Computed values

near-interfacial V_O defect with one N atom added, a-HfO2 on a-InGaZn4O7 (1.8 Å into the a-InGaZn4O7 from interface 1) was studied in DFT (r2SCAN) (remark: one site in one model; shallow levels aren't counted; includes a wider rearrangement of the stack), where its most stable defect charge state with the Fermi energy at the amorphous InGaZn4O7 valence-band edge equals 4 e and its equilibrium charge state at E_F = E_C in a-InGaZn4O7 equals -1 e. Within HISS, Sn on Zn's site with added H near the interface of amorphous Al2O3 on amorphous InGaZn4O7 (2.3 Å into the amorphous InGaZn4O7 from interface 1) (remark: one site in one model; shallow levels aren't counted) is found to have a most stable defect charge state with the Fermi energy at the amorphous InGaZn4O7 valence-band edge of 3 e and an equilibrium charge state at E_F = E_C in a-InGaZn4O7 of 1 e.